Simulation summary

With PBE0-D3(BJ)//ωB97X-D3(BJ), we obtain for the gas-phase dissociation CHF=CH → C2H2 + F (parent molecule: 2-fluorovinyl radical) (remark: not checked against measurements) a bond dissociation energy D_0 of 2.19 eV.
Calculations on an Y dopant on an In site (YIn) in cubic In2O3 (In(C2) site, charge q = 0, n_def = 1e20 cm⁻³) with r²SCAN + T-matrix and Boltzmann transport (remark: this method missed its lab check) yield an average inverse relaxation time for phonon-defect scattering at 0.5 THz (mass term only) of 0.00079 ns⁻¹, an average inverse relaxation time for phonon-defect scattering at 1 THz (mass term only) of 0.013 ns⁻¹, an average inverse relaxation time for phonon-defect scattering at 1.5 THz (mass term only) of 0.066 ns⁻¹, an average inverse relaxation time for phonon-defect scattering at 2 THz (mass term only) of 0.22 ns⁻¹, an average inverse relaxation time for phonon-defect scattering at 3 THz (mass term only) of 1.5 ns⁻¹ and an average inverse relaxation time for phonon-defect scattering at 4 THz (mass term only) of 6.0 ns⁻¹.
With transition-state theory on optB88-vdW//r²SCAN+rVV10, we obtain for MoF6 adsorbed on clean TiN(100) surface (1.16 nm² slab cell, gas phase at 10 Pa) (remark: not checked against measurements; a structure isn't fully relaxed) a base-10 logarithm of the equilibrium fractional coverage of the intact adsorbate at 250 °C, without reactions of 0.0.
Calculations on PbHfO3 (space group R3c) with DFT-LDA (remark: not checked against measurements; the cell is polar, so this may be a frozen ferroelectric's response) yield an ε(0) (at 0 K) of 69.0.
Calculations on an interstitial O2 molecule in amorphous In-Zn oxide (In:Zn = 2:1) with hybrid DFT (HSE06) (remark: a learned potential made the glass; not checked against measurements, and a related check on crystals missed) yield a (0/-2) transition level SD over void-adjacent sites of 0.23 eV, a (0/-1) transition level SD over void-adjacent sites of 0.30 eV and a (-1/-2) transition level SD over void-adjacent sites of 0.37 eV.
Calculations on SiMe3Cl adsorbed on amorphous InGaZnO4 with 6.9 OH per nm² (molecular adsorbate, areal density 0.86 nm⁻²) with rev-vdW-DF2//r²SCAN+rVV10 (remark: not checked against measurements; partly dissociated, with a bond stretched by over 18%; one small patch, and a learned potential made the glass; the surface is metastable, as it has a lower form; at best metastable, as a reacted form is lower in r2SCAN+rVV10) yield a binding energy to the surface (negative if bound) of -0.59 eV.
Calculations on the gas-phase ion-pair formation e⁻ + SeCl(OMe) → SeCl⁻ + OCH3⁺ (rearranged) + e⁻ with ωB97M-V//ωB97X-D3(BJ) (remark: not checked against measurements) yield a 0 K thermochemical threshold energy of 7.03 eV.
With PBE0-D3(BJ), we obtain for gaseous SeI2 a coordination bond length Se-I, central atom to ligand of 2.501 Å, an intrinsic atomic orbital charge on the central Se of 0.00 e and a Bader partial charge on the Se centre of 0.03 e.